{"compound": "m-HfO2(-111) + 0.8 HBr nm⁻² (added to the bare surface)", "system": "recoil ejection of Br from the surface, 5.594 eV primary knock-on atom Br in the topmost position, 3 Br–Hf bonds to the slab, directed along the normal toward vacuum, 1.31 nm² cell, 0 K, one simulation", "method": "r2SCAN molecular dynamics", "atomic-sphere-projected spin magnetic moment of the bromine at 14.8 fs into the trajectory [μ_B]": 0.00, "atomic-sphere-projected spin magnetic moment of the bromine at 29.8 fs into the trajectory [μ_B]": 0.00, "atomic-sphere-projected spin magnetic moment of the bromine at 44.8 fs into the trajectory [μ_B]": 0.00, "atomic-sphere-projected spin magnetic moment of the bromine at 62.8 fs into the trajectory [μ_B]": 0.00, "atomic-sphere-projected spin magnetic moment of the bromine at 80.8 fs into the trajectory [μ_B]": 0.00}